First-principles data

According to DFT (r2SCAN), monoclinic Zr₈Sn₂Sb in C2/m, No. 12 has a nearest neighbours (Zr–Sn) of 3.01 Å and a nearest neighbours (Zr–Sb) of 3.10 Å.
According to DFT (r2SCAN), orthorhombic Ti₆MoRh₅ in Cmmm, No. 65 has a nearest neighbours (Ti–Mo) of 2.66 Å and a nearest neighbours (Ti–Rh) of 2.66 Å.
At the r2SCAN+rVV10 level, triclinic C₁₁H₁₇ClO₃Pd in P-1, No. 2 shows a nearest neighbours (H–C) of 1.08 Å, a nearest neighbours (C–O) of 1.22 Å, a nearest neighbours (C–C) of 1.41 Å, a nearest neighbours (Pd–C) of 2.08 Å and a nearest neighbours (Pd–Cl) of 2.39 Å.
At the r2SCAN+rVV10 level, Ba3Ca2Bi4 in C2/m shows a nearest neighbours (Bi–Bi) of 3.05 Å, a nearest neighbours (Ca–Bi) of 3.10 Å and a nearest neighbours (Ba–Bi) of 3.49 Å.
According to r2SCAN+rVV10, monoclinic ordered Rb₁.₅Li₀.₅ThTe₃ in C2/m, No. 12 has a nearest neighbours (Th–Te) of 3.14 Å, a nearest neighbours (Li–Te) of 3.18 Å and a nearest neighbours (Rb–Te) of 3.61 Å.
According to r2SCAN+rVV10, orthorhombic Cs₄Ta₂S₁₁ in Pca2₁, No. 29 has a nearest neighbours (S–S) of 2.07 Å, a nearest neighbours (Ta–S) of 2.24 Å and a nearest neighbours (Cs–S) of 3.32 Å.
At the r2SCAN+rVV10 level, triclinic C₁₆H₁₀AgClN₄O₆ in P-1, No. 2 shows a nearest neighbours (Ag–N) of 2.22 Å.
According to DFT (r2SCAN), LuIr3B2 in P6/mmm has a nearest neighbours (Ir–B) of 2.20 Å and a nearest neighbours (Lu–Lu) of 3.11 Å.
According to DFT (r2SCAN), Y2AgAuO4 in P-6m2 has a nearest neighbours (Au–O) of 2.02 Å, a nearest neighbours (Ag–O) of 2.06 Å and a nearest neighbours (Y–O) of 2.27 Å.
At the DFT (r2SCAN) level, tetragonal YRh₄In₆ in I-42m, No. 121 shows a nearest neighbours (Rh–In) of 2.62 Å and a nearest neighbours (Y–Rh) of 3.19 Å.
At the DFT (r2SCAN) level, trigonal Co₂AlGe₂ in P-3m1, No. 164 shows a nearest neighbours (Co–Ge) of 2.36 Å and a nearest neighbours (Co–Al) of 2.44 Å.
At the DFT (r2SCAN) level, LiZrPtTl in F-43m shows a nearest neighbours (Li–Tl) of 2.84 Å, a nearest neighbours (Li–Zr) of 2.84 Å and a nearest neighbours (Zr–Pt) of 2.84 Å.
According to DFT (r2SCAN), Zr2Co3Si4 in Cmce has a nearest neighbours (Co–Si) of 2.29 Å and a nearest neighbours (Zr–Si) of 2.76 Å.
According to DFT (r2SCAN), orthorhombic La₂HfO₅ in Pnma, No. 62 has a nearest neighbours (Hf–O) of 1.93 Å and a nearest neighbours (La–O) of 2.43 Å.
At the DFT (r2SCAN) level, NbCoGe in F-43m shows a nearest neighbours (Co–Ge) of 2.46 Å and a nearest neighbours (Nb–Co) of 2.46 Å.
According to DFT (r2SCAN), orthorhombic Ni₂Ir in Pnma, No. 62 has a nearest neighbours (Ni–Ir) of 2.52 Å.
According to r2SCAN+rVV10, orthorhombic Cs₂TcP₂ in Ibam, No. 72 has a nearest neighbours (Tc–P) of 2.29 Å and a nearest neighbours (Cs–P) of 3.48 Å.
At the r2SCAN+U level, triclinic Tl₂CoNp₃O₁₂ in P-1, No. 2 shows a nearest neighbours (Co–O) of 1.83 Å, a nearest neighbours (Np–O) of 1.86 Å and a nearest neighbours (Tl–O) of 2.68 Å.
At the DFT (r2SCAN) level, hexagonal Zr₃Pd₂PtIn₃ in P-62m, No. 189 shows a nearest neighbours (Pt–In) of 2.72 Å, a nearest neighbours (Pd–In) of 2.75 Å and a nearest neighbours (Zr–Pd) of 2.93 Å.
According to DFT (r2SCAN), CuTi4Se8 in F-43m has a nearest neighbours (Cu–Se) of 2.35 Å and a nearest neighbours (Ti–Se) of 2.54 Å.
At the DFT (r2SCAN) level, hexagonal SrLaPt₈B₂ in P6/mmm, No. 191 shows a nearest neighbours (Pt–B) of 2.19 Å, a nearest neighbours (Pt–Pt) of 2.76 Å, a nearest neighbours (Sr–Pt) of 3.14 Å and a nearest neighbours (La–Pt) of 3.18 Å.
According to DFT (r2SCAN), tetragonal KCu₂F₈ in I422, No. 97 has a nearest neighbours (Cu–F) of 1.74 Å and a nearest neighbours (K–F) of 2.72 Å.
At the r2SCAN+U level, double perovskite Nd₂NiMnO₆ shows a nearest neighbours (Mn–O) of 1.91 Å, a nearest neighbours (Ni–O) of 2.03 Å and a nearest neighbours (Nd–O) of 2.36 Å.
At the DFT (r2SCAN) level, tetragonal Sr₅Rh₂Ag in I4/mcm, No. 140 shows a nearest neighbours (Rh–Rh) of 2.68 Å, a nearest neighbours (Sr–Rh) of 3.12 Å and a nearest neighbours (Sr–Ag) of 3.52 Å.
At the DFT (r2SCAN) level, tetragonal YPt₈ in I4/mmm, No. 139 shows a nearest neighbours (Pt–Pt) of 2.79 Å and a nearest neighbours (Y–Pt) of 2.85 Å.
According to DFT (r2SCAN), orthorhombic Y₂Mg₃In₃ in Pmmm, No. 47 has a nearest neighbours (Y–In) of 3.19 Å, a nearest neighbours (Mg–Mg) of 3.21 Å and a nearest neighbours (Mg–In) of 3.22 Å.
According to DFT (r2SCAN), orthorhombic YFeIr in Imma, No. 74 has a nearest neighbours (Fe–Fe) of 2.55 Å, a nearest neighbours (Fe–Ir) of 2.63 Å and a nearest neighbours (Y–Fe) of 3.01 Å.
According to DFT (r2SCAN), Ba2CuAlF9 in P21 has a nearest neighbours (Al–F) of 1.75 Å, a nearest neighbours (Cu–F) of 1.87 Å and a nearest neighbours (Ba–F) of 2.63 Å.
According to r2SCAN+rVV10, monoclinic Ca₆As₂PN in P2₁/c, No. 14 has a nearest neighbours (Ca–N) of 2.44 Å, a nearest neighbours (Ca–P) of 2.75 Å and a nearest neighbours (Ca–As) of 2.95 Å.
At the r2SCAN+U level, tetragonal Rb₂NpO₄ in I4/mmm, No. 139 shows a nearest neighbours (Np–O) of 1.90 Å and a nearest neighbours (Rb–O) of 2.92 Å.
According to DFT (r2SCAN), orthorhombic Mn₃Rh₄Zn in Pmmm, No. 47 has a nearest neighbours (Rh–Zn) of 2.60 Å and a nearest neighbours (Mn–Rh) of 2.61 Å.
According to DFT (r2SCAN), orthorhombic Y₃Rh₃Si₂ in Pnma, No. 62 has a nearest neighbours (Rh–Si) of 2.37 Å and a nearest neighbours (Y–Rh) of 2.84 Å.